{"compound": "baddeleyite-type hafnium(IV) oxide", "system": "Mo at an interstitial site (Moᵢ), total spin moment of 1 μB in the +5 charge state and 2 μB in the +4 charge state", "method": "HISS", "remark": "the spin is unsure; an unsure charge correction", "configuration-coordinate difference ΔQ between the q = +5 and q = +4 equilibrium geometries [amu^½ Å]": 1.93, "largest single-atom relaxation between charge states +5 and +4 [Å]": 0.10}